## alpha-CF$_4$, scheme: MBD, parts: molecules
the tool for HSE06 with many-body dispersion results
dispersion-uncorrected HSE06 lattice energy: -1.2 kJ/mol